Relaxed structures from a DFT study of Cl substituting for Ti at the coincidence interface of C54 TiSi2(001) with N-terminated wurtzite AlN(000-1)

They can include metastable forms and reference structures, such as a clean host or a free molecule. Learned potentials proposed many of the starting structures, and made any amorphous part.

A periodic cell (ClSi64Ti31), relaxed in r2SCAN:
96
Lattice="9.5577 0 0 4.7789 8.228 8.5215 4.7789 -8.228 8.5215" pbc="T T T"
Ti 1.233 -1.816 2.097
Ti 6.004 -1.822 2.099
Si 3.62 -0.5 2.098
Si 8.399 -0.292 2.097
Si 1.241 0.958 2.104
Si 5.998 0.959 2.095
Ti 2.414 -3.93 4.241
Ti 7.252 -3.897 4.167
Si 4.826 -2.575 4.244
Si 2.428 -1.122 4.243
Si 7.204 -1.101 4.249
Ti 4.824 0.204 4.219
Ti 9.6 0.218 4.242
Si 2.434 1.543 4.218
Si 7.199 1.553 4.218
Si 4.81 2.989 4.224
Si 9.588 2.989 4.216
Si 9.626 -2.622 4.254
Si 3.612 0.923 6.337
Ti 5.988 2.242 6.343
Ti 10.757 2.23 6.311
Si 8.395 3.586 6.347
Si 10.78 5.011 6.346
Ti 6.026 -5.985 6.375
Ti 10.816 -6.001 6.41
Si 8.399 -4.662 6.369
Si 3.623 -4.643 6.373
Si 6.028 -3.203 6.354
Si 10.793 -3.218 6.377
Ti 3.617 -1.866 6.364
Ti 8.393 -1.87 6.357
Si 5.99 -0.529 6.361
Si 10.778 -0.545 6.352
Si 8.374 0.915 6.352
Si 3.614 3.563 6.357
Si 5.99 5.025 6.369
Si 7.205 2.907 8.445
Si 11.942 2.878 8.408
Ti 7.192 -8.024 8.503
Ti 11.973 -8.008 8.478
Si 4.815 -6.674 8.5
Si 9.581 -6.685 8.502
Si 7.203 -5.24 8.498
Si 11.984 -5.237 8.505
Ti 4.817 -3.907 8.487
Ti 9.591 -3.908 8.504
Si 7.205 -2.583 8.491
Si 11.983 -2.575 8.499
Si 4.803 -1.128 8.502
Si 9.584 -1.144 8.496
Ti 7.181 0.198 8.494
Ti 11.967 0.183 8.464
Si 4.756 1.511 8.475
Si 9.587 1.503 8.476
Ti 9.601 4.296 8.482
Si 11.948 5.606 8.465
Si 7.195 5.655 8.478
Si 4.811 7.126 8.471
Si 9.588 7.107 8.479
Ti 14.323 4.333 8.553
Si 6.303 3.744 10.529
Ti 8.397 -5.961 10.62
Ti 13.176 -5.926 10.62
Si 6.007 -4.618 10.619
Si 10.788 -4.618 10.625
Si 8.397 -3.184 10.623
Si 13.176 -3.151 10.622
Ti 6.011 -1.868 10.617
Ti 10.784 -1.865 10.623
Si 8.398 -0.522 10.62
Si 13.178 -0.492 10.62
Si 5.998 0.878 10.631
Si 10.801 0.893 10.61
Ti 8.395 2.225 10.62
Cl 13.204 3.271 10.614
Si 8.407 5.139 10.625
Si 13.177 5.574 10.622
Si 10.518 3.714 10.701
Ti 7.204 -3.908 12.743
Si 14.37 -2.574 12.743
Si 7.209 -1.142 12.746
Si 11.992 -1.123 12.74
Ti 9.614 0.199 12.748
Ti 11.978 -3.906 12.757
Si 9.592 -2.582 12.75
Ti 14.387 0.186 12.778
Si 7.204 1.507 12.764
Si 12.039 1.523 12.761
Si 9.588 2.91 12.793
Si 14.402 2.89 12.849
Ti 8.401 -1.871 14.883
Ti 13.178 -1.866 14.875
Si 10.805 -0.529 14.879
Si 15.574 -0.546 14.889
Si 8.422 0.915 14.89
Si 13.181 0.923 14.903

A periodic cell (Al36ClN36Si54Ti26), relaxed in r2SCAN with the first 30 atoms held:
153
Lattice="9.5153 0 0 4.7153 8.2648 0 1.3035 1.5472 25.1302" pbc="T T T"
N 5.257 5.02 20.749
N 11.582 5.033 20.733
N 3.676 2.253 20.753
N 8.428 5.037 20.828
N 9.986 7.765 20.846
N 6.824 7.767 20.883
N 6.841 2.275 20.965
N 10.032 2.282 20.958
N 13.161 7.754 20.977
Al 5.184 3.232 21.401
Al 11.701 3.245 21.384
Al 13.188 5.826 21.388
Al 6.824 5.908 21.403
Al 10.04 5.924 21.361
Al 8.422 8.72 21.412
Al 8.44 3.239 21.493
Al 11.546 8.679 21.51
Al 14.779 8.69 21.547
Si 3.765 4.089 23.588
Si 6.241 5.48 23.874
Si 10.752 5.456 23.879
Si 8.463 9.466 23.87
Ti 6.246 2.646 23.952
Ti 10.914 2.659 24.007
Si 8.569 3.918 23.984
Ti 8.534 6.824 24.014
Ti 13.298 6.858 23.999
Si 6.066 8.249 24.015
Si 11.073 8.272 23.987
Si 13.356 9.537 24.123
Ti 10.861 3.228 0.834
Si 1.414 0.497 0.945
Si 3.663 1.836 0.879
Ti 6.098 3.242 0.944
Si 3.754 4.626 0.931
Ti 8.445 7.359 0.932
Si 6.121 0.491 0.984
Si 8.468 1.841 0.995
Si 8.517 4.63 0.957
Si 6.03 5.979 0.98
Si 10.809 5.97 0.985
Ti 13.219 7.361 1.081
Si 3.795 0.522 3.053
Si 8.53 0.52 3.125
Si 1.317 1.877 3.058
Si 6.073 1.856 3.088
Ti 3.744 3.226 3.054
Ti 8.475 3.255 3.109
Si 6.144 4.64 3.104
Si 10.889 4.603 3.053
Si 3.711 5.936 3.122
Si 8.432 5.994 3.109
Ti 6.094 7.385 3.103
Ti 10.854 7.368 3.103
Ti 2.573 1.207 5.179
Ti 7.338 1.247 5.207
Si 4.98 2.628 5.214
Si 9.738 2.609 5.229
Si 2.524 3.946 5.167
Ti 9.691 5.322 5.22
Si 7.346 6.74 5.245
Si 12.075 6.695 5.176
Si 4.899 8.088 5.223
Si 9.638 8.097 5.207
Si 7.281 3.975 5.253
Ti 4.926 5.321 5.26
Si 2.564 2.694 7.229
Si 12.135 8.059 7.21
Ti 4.887 1.255 7.346
Ti 12.156 5.387 7.321
Si 9.687 6.737 7.331
Si 5.026 6.77 7.332
Ti 9.719 1.175 7.362
Si 7.369 2.619 7.36
Si 9.844 3.932 7.445
Ti 7.349 5.365 7.416
Si 7.274 8.198 7.422
Si 4.788 3.869 7.472
Si 11.051 8.74 9.18
Si 10.885 6.149 9.368
Si 8.448 1.883 9.452
Si 8.736 4.664 9.509
Ti 8.502 7.405 9.541
Ti 13.281 7.456 9.457
Ti 6.265 3.446 9.56
Si 6.158 6.143 9.56
Si 4.127 4.961 9.724
Si 6.087 8.505 9.709
Si 4.4 1.667 9.885
Cl 2.358 2.892 10.158
Ti 11.673 8.611 11.545
Ti 8.375 3.169 11.615
Si 7.314 5.543 11.579
Ti 9.868 5.856 11.612
Si 9.579 0.824 11.654
Si 12.478 5.975 11.661
Si 5.659 2.536 11.791
Si 9.094 8.487 11.782
Si 10.882 3.547 11.909
N 3.625 5.864 13.423
N 6.78 5.888 13.362
N 5.228 8.645 13.423
N 2.044 3.141 13.507
N 5.218 3.082 13.459
N 8.404 8.661 13.456
N 8.386 3.128 13.694
N 9.958 5.898 13.717
N 11.64 8.592 13.69
Al 5.215 4.954 13.938
Al 6.802 7.72 13.94
Al 3.628 2.213 14.033
Al 6.872 2.14 14.107
Al 9.954 2.188 14.089
Al 8.385 4.958 14.065
Al 11.557 5.009 14.098
Al 10.051 7.717 14.102
Al 13.197 7.694 14.059
N 3.65 2.224 15.922
N 5.237 4.969 15.866
N 6.808 7.735 15.868
N 6.822 2.214 15.996
N 10.012 2.201 15.974
N 8.37 4.981 15.979
N 11.598 4.971 15.979
N 13.2 7.714 15.963
N 9.978 7.758 15.995
Al 2.067 3.134 16.507
Al 5.253 3.141 16.483
Al 8.408 3.142 16.505
Al 3.673 5.898 16.498
Al 6.809 5.911 16.476
Al 9.97 5.909 16.461
Al 5.24 8.642 16.535
Al 8.384 8.648 16.489
Al 11.588 8.647 16.513
N 5.264 3.159 18.375
N 8.43 3.153 18.431
N 11.587 3.152 18.388
N 6.822 5.936 18.37
N 9.991 5.923 18.364
N 13.183 5.929 18.382
N 8.386 8.664 18.381
N 11.594 8.671 18.44
N 14.746 8.672 18.445
Al 3.671 2.239 18.898
Al 5.251 5.002 18.899
Al 8.415 5.008 18.922
Al 11.581 5.007 18.869
Al 9.987 7.751 18.934
Al 6.845 2.245 18.994
Al 10.019 2.247 19.009
Al 13.168 7.746 19.018
Al 6.817 7.754 18.984

A periodic cell (Al36ClN36Si54Ti26), relaxed in r2SCAN with the first 30 atoms held:
153
Lattice="9.5153 0 0 4.7153 8.2648 0 1.3035 1.5472 25.1302" pbc="T T T"
N 5.257 5.02 20.749
N 11.582 5.033 20.733
N 3.676 2.253 20.753
N 8.428 5.037 20.828
N 9.986 7.765 20.846
N 6.824 7.767 20.883
N 6.841 2.275 20.965
N 10.032 2.282 20.958
N 13.161 7.754 20.977
Al 5.184 3.232 21.401
Al 11.701 3.245 21.384
Al 13.188 5.826 21.388
Al 6.824 5.908 21.403
Al 10.04 5.924 21.361
Al 8.422 8.72 21.412
Al 8.44 3.239 21.493
Al 11.546 8.679 21.51
Al 14.779 8.69 21.547
Si 3.765 4.089 23.588
Si 6.241 5.48 23.874
Si 10.752 5.456 23.879
Si 8.463 9.466 23.87
Ti 6.246 2.646 23.952
Ti 10.914 2.659 24.007
Si 8.569 3.918 23.984
Ti 8.534 6.824 24.014
Ti 13.298 6.858 23.999
Si 6.066 8.249 24.015
Si 11.073 8.272 23.987
Si 13.356 9.537 24.123
Ti 10.863 3.198 0.84
Si 1.417 0.468 0.945
Si 3.665 1.804 0.901
Ti 6.094 3.207 0.95
Si 3.755 4.593 0.939
Ti 8.444 7.331 0.941
Si 6.118 0.459 0.99
Si 8.465 1.808 1
Si 8.515 4.597 0.955
Si 6.035 5.943 0.983
Si 10.811 5.939 0.992
Ti 13.219 7.329 1.086
Si 3.814 0.483 3.075
Si 8.565 0.484 3.134
Si 1.356 1.825 3.068
Si 6.109 1.813 3.104
Ti 3.775 3.186 3.079
Ti 8.516 3.213 3.108
Si 6.176 4.596 3.104
Si 10.936 4.558 3.066
Si 3.731 5.896 3.128
Si 8.47 5.948 3.102
Ti 6.12 7.344 3.098
Ti 10.883 7.331 3.115
Ti 2.602 1.142 5.23
Ti 7.358 1.164 5.226
Si 5.009 2.533 5.236
Si 9.763 2.525 5.221
Si 2.557 3.852 5.205
Si 7.318 3.888 5.24
Ti 4.966 5.266 5.247
Ti 9.724 5.267 5.21
Si 7.375 6.683 5.228
Si 12.119 6.663 5.205
Si 4.923 8.018 5.225
Si 9.67 8.03 5.243
Si 9.742 3.885 7.348
Ti 12.171 5.269 7.299
Si 9.767 6.666 7.336
Si 12.19 7.995 7.286
Ti 5.013 1.141 7.42
Ti 9.824 1.125 7.36
Si 7.383 2.536 7.387
Si 2.679 2.556 7.367
Si 4.972 3.857 7.388
Ti 7.367 5.293 7.367
Si 5.033 6.704 7.37
Si 7.336 8.002 7.399
Si 11.015 8.442 9.341
Si 8.573 1.77 9.375
Si 10.991 5.877 9.357
Ti 10.889 3.169 9.511
Si 8.647 4.616 9.453
Si 3.888 4.671 9.478
Si 6.128 6.056 9.503
Si 3.747 1.915 9.603
Ti 6.22 3.341 9.639
Ti 8.558 7.28 9.56
Ti 13.314 7.331 9.616
Si 6.252 8.629 9.661
Si 9.665 0.793 11.55
Cl 6.544 1.728 11.461
Ti 8.536 3.159 11.508
Si 7.298 5.497 11.543
Ti 9.925 5.703 11.528
Si 8.483 8.509 11.615
Si 4.58 3.302 11.679
Si 12.699 5.845 11.72
Si 11.68 3.625 11.824
N 6.771 5.911 13.34
N 8.332 8.703 13.377
N 14.698 8.697 13.366
N 5.111 3.221 13.459
N 13.129 5.97 13.498
N 8.37 3.151 13.576
N 11.521 3.207 13.591
N 9.943 5.963 13.583
Al 6.732 7.737 13.938
N 11.515 8.679 13.898
Al 6.778 2.244 14.047
Al 5.197 5.044 14.013
Al 8.378 4.987 14.012
Al 13.1 7.81 14.049
Al 9.931 2.246 14.055
Al 3.587 2.266 14.069
Al 11.514 5.074 14.105
Al 9.97 7.764 14.096
N 3.628 2.244 15.943
N 5.215 5.027 15.909
N 8.364 5.013 15.932
N 6.771 7.771 15.854
N 9.977 2.239 15.95
N 6.787 2.322 15.964
N 11.56 5.032 15.984
N 9.883 7.762 15.988
N 13.193 7.761 15.957
Al 11.54 8.702 16.344
Al 5.226 3.19 16.495
Al 8.38 3.181 16.499
Al 11.549 3.176 16.491
Al 6.802 5.945 16.476
Al 9.935 5.942 16.488
Al 13.159 5.96 16.501
Al 8.339 8.673 16.511
Al 14.722 8.684 16.532
N 5.242 3.184 18.383
N 8.415 3.177 18.425
N 11.569 3.175 18.379
N 9.971 5.942 18.377
N 6.817 5.957 18.368
N 13.166 5.957 18.386
N 8.362 8.684 18.393
N 11.567 8.699 18.38
N 14.733 8.697 18.444
Al 3.653 2.259 18.896
Al 5.237 5.025 18.895
Al 8.402 5.024 18.931
Al 11.569 5.027 18.868
Al 9.981 7.78 18.919
Al 6.827 2.254 18.97
Al 10.005 2.268 19.005
Al 6.8 7.772 18.988
Al 13.136 7.779 18.992

A periodic cell (Al36ClN36Si54Ti26), relaxed in r2SCAN with the first 30 atoms held:
153
Lattice="9.5153 0 0 4.7153 8.2648 0 1.3035 1.5472 25.1302" pbc="T T T"
N 5.257 5.02 20.749
N 11.582 5.033 20.733
N 3.676 2.253 20.753
N 8.428 5.037 20.828
N 9.986 7.765 20.846
N 6.824 7.767 20.883
N 6.841 2.275 20.965
N 10.032 2.282 20.958
N 13.161 7.754 20.977
Al 5.184 3.232 21.401
Al 11.701 3.245 21.384
Al 13.188 5.826 21.388
Al 6.824 5.908 21.403
Al 10.04 5.924 21.361
Al 8.422 8.72 21.412
Al 8.44 3.239 21.493
Al 11.546 8.679 21.51
Al 14.779 8.69 21.547
Si 3.765 4.089 23.588
Si 6.241 5.48 23.874
Si 10.752 5.456 23.879
Si 8.463 9.466 23.87
Ti 6.246 2.646 23.952
Ti 10.914 2.659 24.007
Si 8.569 3.918 23.984
Ti 8.534 6.824 24.014
Ti 13.298 6.858 23.999
Si 6.066 8.249 24.015
Si 11.073 8.272 23.987
Si 13.356 9.537 24.123
Ti 10.807 3.137 0.837
Si 3.611 1.751 0.873
Ti 6.04 3.144 0.941
Si 3.702 4.54 0.93
Ti 8.391 7.268 0.93
Si 1.367 0.407 0.951
Si 6.066 0.394 0.987
Si 8.412 1.741 0.997
Si 8.458 4.531 0.956
Si 5.98 5.883 0.976
Si 10.755 5.875 0.978
Ti 13.165 7.27 1.083
Ti 3.644 3.121 3.049
Si 3.678 0.417 3.053
Si 6.012 1.738 3.077
Si 1.231 1.753 3.064
Ti 8.406 3.141 3.109
Si 6.055 4.512 3.098
Si 10.822 4.488 3.058
Si 3.592 5.829 3.117
Si 8.353 5.881 3.077
Ti 5.988 7.272 3.103
Ti 10.768 7.253 3.101
Si 8.453 0.408 3.155
Ti 2.455 1.055 5.23
Ti 7.2 1.056 5.238
Si 4.851 2.426 5.163
Si 9.612 2.401 5.243
Si 2.397 3.752 5.2
Si 7.158 3.766 5.238
Ti 9.552 5.133 5.185
Ti 4.809 5.17 5.209
Si 11.961 6.542 5.221
Si 7.199 6.559 5.209
Si 9.523 7.939 5.154
Si 4.753 7.905 5.26
Si 4.807 3.665 7.222
Si 9.47 6.58 7.202
Ti 4.73 0.988 7.305
Si 9.516 3.766 7.347
Si 7.058 7.881 7.326
Si 11.922 7.904 7.334
Ti 9.537 1.018 7.421
Ti 12.001 5.12 7.351
Ti 7.16 5.21 7.353
Si 4.809 6.462 7.428
Si 7.042 2.447 7.45
Si 2.575 2.507 7.454
Si 10.543 5.899 9.184
Si 8.421 4.5 9.441
Si 10.712 8.495 9.353
Si 8.152 1.709 9.508
Ti 8.325 7.203 9.465
Ti 13.086 7.238 9.546
Ti 10.612 2.958 9.559
Si 5.915 8.506 9.592
Si 3.228 1.428 9.678
Si 6.005 6.143 9.68
Si 2.964 4.717 9.901
Cl 4.995 3.499 10.094
Si 9.579 0.829 11.602
Ti 8.476 3.195 11.604
Si 7.292 5.522 11.636
Ti 9.919 6.027 11.556
Si 9.144 8.707 11.643
Ti 11.739 8.798 11.592
Si 11.213 3.816 11.803
Si 12.504 6.169 11.802
Si 5.926 2.798 11.856
N 6.848 5.977 13.411
N 5.31 8.745 13.381
N 8.47 8.784 13.404
N 5.31 3.228 13.469
N 2.136 3.28 13.479
N 3.676 5.988 13.478
N 8.519 3.218 13.682
N 9.979 6.034 13.711
N 11.676 8.727 13.691
Al 6.89 7.821 13.919
Al 3.708 2.322 13.999
Al 5.277 5.078 13.987
Al 6.985 2.267 14.146
Al 10.079 2.29 14.07
Al 8.455 5.051 14.071
Al 11.564 5.122 14.104
Al 10.066 7.846 14.075
Al 13.253 7.835 14.073
N 3.706 2.307 15.902
N 5.273 5.053 15.895
N 6.857 7.814 15.859
N 6.882 2.304 16.012
N 10.08 2.273 15.96
N 8.418 5.05 15.985
N 11.629 5.056 15.983
N 10.019 7.847 15.987
N 13.241 7.805 15.964
Al 2.123 3.212 16.502
Al 5.295 3.217 16.49
Al 8.475 3.216 16.515
Al 3.703 5.98 16.501
Al 6.856 5.987 16.477
Al 10.005 5.995 16.463
Al 5.292 8.717 16.535
Al 8.425 8.728 16.483
Al 11.623 8.725 16.518
N 5.289 3.2 18.379
N 8.464 3.193 18.435
N 11.616 3.196 18.384
N 6.847 5.979 18.372
N 10.013 5.972 18.365
N 13.204 5.978 18.384
N 8.409 8.708 18.377
N 11.617 8.716 18.442
N 14.772 8.716 18.444
Al 3.694 2.277 18.9
Al 5.271 5.042 18.898
Al 8.438 5.048 18.923
Al 11.601 5.049 18.869
Al 10.007 7.793 18.936
Al 6.87 2.285 18.996
Al 10.047 2.285 19.012
Al 6.84 7.791 18.984
Al 13.19 7.787 19.021

A periodic cell (Al36ClN36Si54Ti26), relaxed in r2SCAN with the first 30 atoms held:
153
Lattice="9.5153 0 0 4.7153 8.2648 0 1.3035 1.5472 25.1302" pbc="T T T"
N 5.257 5.02 20.749
N 11.582 5.033 20.733
N 3.676 2.253 20.753
N 8.428 5.037 20.828
N 9.986 7.765 20.846
N 6.824 7.767 20.883
N 6.841 2.275 20.965
N 10.032 2.282 20.958
N 13.161 7.754 20.977
Al 5.184 3.232 21.401
Al 11.701 3.245 21.384
Al 13.188 5.826 21.388
Al 6.824 5.908 21.403
Al 10.04 5.924 21.361
Al 8.422 8.72 21.412
Al 8.44 3.239 21.493
Al 11.546 8.679 21.51
Al 14.779 8.69 21.547
Si 3.765 4.089 23.588
Si 6.241 5.48 23.874
Si 10.752 5.456 23.879
Si 8.463 9.466 23.87
Ti 6.246 2.646 23.952
Ti 10.914 2.659 24.007
Si 8.569 3.918 23.984
Ti 8.534 6.824 24.014
Ti 13.298 6.858 23.999
Si 6.066 8.249 24.015
Si 11.073 8.272 23.987
Si 13.356 9.537 24.123
Ti 10.805 3.141 0.838
Si 3.609 1.754 0.88
Ti 6.038 3.146 0.947
Si 3.698 4.537 0.941
Ti 8.388 7.272 0.933
Si 1.364 0.41 0.951
Si 6.065 0.398 0.994
Si 8.41 1.743 0.996
Si 8.457 4.534 0.957
Si 5.979 5.885 0.975
Si 10.756 5.881 0.983
Ti 13.164 7.269 1.088
Si 3.684 0.417 3.065
Si 8.438 0.412 3.145
Si 5.983 1.748 3.095
Si 1.224 1.758 3.058
Ti 3.644 3.12 3.072
Ti 8.389 3.146 3.106
Si 6.04 4.522 3.104
Si 10.813 4.489 3.06
Si 3.595 5.833 3.132
Si 8.343 5.886 3.082
Ti 5.984 7.274 3.098
Ti 10.759 7.258 3.112
Ti 2.434 1.043 5.212
Ti 7.189 1.041 5.225
Si 4.839 2.444 5.229
Si 9.596 2.413 5.223
Si 2.386 3.766 5.203
Si 7.148 3.786 5.229
Ti 4.794 5.166 5.242
Ti 9.553 5.153 5.184
Si 7.197 6.559 5.218
Si 11.951 6.55 5.236
Si 4.753 7.902 5.248
Si 9.491 7.919 5.199
Si 7.171 2.405 7.344
Si 9.541 3.776 7.34
Si 9.561 6.543 7.278
Si 7.076 7.882 7.324
Ti 4.749 1.033 7.355
Ti 9.559 1.021 7.384
Si 2.449 2.463 7.372
Si 4.707 3.744 7.363
Ti 11.956 5.136 7.354
Ti 7.115 5.179 7.383
Si 4.767 6.56 7.401
Si 11.894 7.901 7.35
Si 10.679 5.835 9.33
Ti 5.986 3.136 9.444
Si 8.413 4.498 9.427
Si 10.675 8.564 9.398
Si 8.239 1.683 9.452
Ti 8.373 7.199 9.473
Si 6.001 8.515 9.533
Si 3.439 1.637 9.578
Ti 10.63 2.991 9.568
Si 5.95 6.001 9.598
Ti 13.054 7.248 9.584
Si 3.639 4.299 9.787
Si 9.586 0.825 11.529
Ti 8.374 3.151 11.548
Si 4.425 0.803 11.643
Si 7.036 5.296 11.58
Ti 11.735 8.943 11.58
Si 11.411 3.894 11.746
Si 12.61 5.92 11.722
Cl 9.217 6.663 11.674
Si 5.711 2.885 11.86
N 6.85 5.935 13.338
N 5.298 8.753 13.333
N 8.483 8.822 13.378
N 2.142 3.288 13.462
N 3.699 5.977 13.456
N 5.309 3.243 13.575
N 8.53 3.242 13.598
N 11.654 8.68 13.608
Al 6.888 7.819 13.871
Al 10.086 2.31 14.033
Al 5.281 5.081 14.035
Al 13.246 7.814 14.039
Al 3.699 2.344 14.05
Al 6.968 2.267 14.079
Al 8.471 5.043 14.13
Al 10.061 7.828 14.146
Al 11.625 5.093 14.172
N 10.043 5.99 14.161
N 6.865 7.804 15.822
N 3.703 2.299 15.932
N 10.081 2.276 15.934
N 5.287 5.064 15.923
N 13.238 7.802 15.939
N 6.902 2.287 15.971
N 8.361 5.004 16.025
N 11.72 5.006 16.048
N 10.025 7.919 16.036
Al 10.024 5.983 16.286
Al 2.13 3.196 16.531
Al 5.315 3.207 16.48
Al 8.467 3.195 16.529
Al 3.725 5.981 16.532
Al 6.855 5.985 16.502
Al 5.293 8.716 16.509
Al 8.421 8.733 16.503
Al 11.634 8.738 16.537
N 10.017 5.968 18.306
N 5.299 3.195 18.375
N 8.466 3.182 18.445
N 11.613 3.183 18.406
N 6.848 5.987 18.388
N 13.216 5.987 18.408
N 8.399 8.706 18.39
N 14.775 8.714 18.428
N 11.627 8.718 18.455
Al 11.591 5.055 18.843
Al 3.697 2.274 18.9
Al 5.278 5.04 18.899
Al 8.457 5.054 18.896
Al 10.008 7.773 18.906
Al 6.873 2.283 19.003
Al 10.048 2.279 19.013
Al 6.838 7.793 18.988
Al 13.196 7.79 19.025

A periodic cell (Al36ClN36Si54Ti26), relaxed in r2SCAN with the first 30 atoms held:
153
Lattice="9.5153 0 0 4.7153 8.2648 0 1.3035 1.5472 25.1302" pbc="T T T"
N 5.257 5.02 20.749
N 11.582 5.033 20.733
N 3.676 2.253 20.753
N 8.428 5.037 20.828
N 9.986 7.765 20.846
N 6.824 7.767 20.883
N 6.841 2.275 20.965
N 10.032 2.282 20.958
N 13.161 7.754 20.977
Al 5.184 3.232 21.401
Al 11.701 3.245 21.384
Al 13.188 5.826 21.388
Al 6.824 5.908 21.403
Al 10.04 5.924 21.361
Al 8.422 8.72 21.412
Al 8.44 3.239 21.493
Al 11.546 8.679 21.51
Al 14.779 8.69 21.547
Si 3.765 4.089 23.588
Si 6.241 5.48 23.874
Si 10.752 5.456 23.879
Si 8.463 9.466 23.87
Ti 6.246 2.646 23.952
Ti 10.914 2.659 24.007
Si 8.569 3.918 23.984
Ti 8.534 6.824 24.014
Ti 13.298 6.858 23.999
Si 6.066 8.249 24.015
Si 11.073 8.272 23.987
Si 13.356 9.537 24.123
Ti 10.851 3.189 0.842
Si 1.407 0.458 0.946
Si 3.657 1.797 0.895
Ti 6.086 3.202 0.948
Si 3.744 4.587 0.937
Ti 8.435 7.321 0.937
Si 6.107 0.449 0.99
Si 8.456 1.796 0.997
Si 8.505 4.588 0.956
Si 6.024 5.94 0.981
Si 10.798 5.929 0.992
Ti 13.207 7.319 1.087
Si 3.79 0.472 3.069
Si 8.546 0.471 3.135
Si 1.324 1.813 3.065
Si 6.083 1.806 3.09
Ti 3.738 3.184 3.07
Ti 8.488 3.205 3.106
Si 6.142 4.59 3.103
Si 10.905 4.551 3.072
Si 3.704 5.89 3.139
Si 8.45 5.939 3.099
Ti 6.096 7.331 3.101
Ti 10.865 7.317 3.113
Ti 2.567 1.134 5.217
Ti 7.321 1.143 5.209
Si 9.737 2.53 5.221
Si 4.972 2.554 5.199
Si 2.523 3.871 5.225
Si 7.28 3.885 5.242
Ti 9.69 5.255 5.225
Si 7.341 6.645 5.228
Si 12.087 6.624 5.224
Si 4.888 7.983 5.234
Si 9.633 7.993 5.207
Ti 4.937 5.255 5.259
Ti 9.762 1.108 7.339
Ti 4.917 1.158 7.284
Si 7.343 2.521 7.34
Si 12.147 7.988 7.29
Si 2.599 2.557 7.354
Si 4.899 3.831 7.407
Si 9.692 3.877 7.384
Ti 7.345 5.258 7.415
Ti 12.131 5.264 7.397
Si 9.727 6.646 7.376
Si 5.016 6.666 7.395
Si 7.314 7.971 7.357
Si 10.898 8.722 9.195
Si 8.536 1.837 9.386
Si 3.635 1.774 9.486
Si 8.618 4.535 9.548
Si 10.939 6.109 9.489
Si 6.213 8.622 9.49
Ti 6.177 3.139 9.595
Ti 10.827 3.097 9.568
Si 3.917 4.645 9.64
Si 6.158 5.932 9.619
Ti 8.567 7.334 9.591
Ti 13.327 7.35 9.554
Si 9.683 0.709 11.413
Ti 11.496 8.329 11.465
Ti 9.911 5.474 11.624
Si 7.427 5.792 11.594
Cl 7.293 2.527 11.653
Si 4.634 2.958 11.686
Si 12.547 5.953 11.73
Si 8.924 8.724 11.689
Si 2.329 3.575 11.816
N 6.789 5.952 13.342
N 14.692 8.775 13.254
N 8.369 8.701 13.448
N 5.149 3.174 13.459
N 3.64 5.962 13.485
N 11.573 3.213 13.592
N 9.952 5.913 13.643
N 11.549 8.64 13.555
Al 6.758 7.797 13.914
Al 6.814 2.243 14.036
N 8.405 3.203 14.049
Al 5.217 5.021 13.972
Al 13.144 7.805 14.019
Al 3.616 2.252 14.111
Al 9.975 2.299 14.078
Al 8.372 5.021 14.12
Al 11.547 5.053 14.133
Al 9.987 7.743 14.073
N 6.77 7.786 15.842
N 5.234 5.022 15.886
N 13.172 7.793 15.922
N 6.749 2.223 15.966
N 10.067 2.206 15.978
N 3.65 2.253 15.975
N 11.582 5.028 16.005
N 8.363 5.103 16.018
N 9.96 7.787 15.967
Al 8.398 3.177 16.271
Al 5.245 3.179 16.498
Al 11.579 3.171 16.522
Al 6.793 5.974 16.495
Al 9.962 5.962 16.502
Al 13.177 5.963 16.486
Al 8.366 8.675 16.493
Al 11.553 8.697 16.51
Al 14.739 8.691 16.54
N 5.257 3.19 18.387
N 8.422 3.176 18.367
N 11.585 3.181 18.402
N 6.809 5.97 18.384
N 9.989 5.955 18.388
N 13.178 5.967 18.375
N 8.377 8.678 18.384
N 11.581 8.692 18.437
N 14.735 8.692 18.45
Al 3.666 2.259 18.893
Al 5.243 5.029 18.896
Al 8.407 5.011 18.893
Al 11.58 5.033 18.867
Al 9.979 7.774 18.943
Al 6.856 2.279 18.96
Al 9.996 2.281 18.976
Al 6.806 7.776 18.989
Al 13.158 7.773 19.017
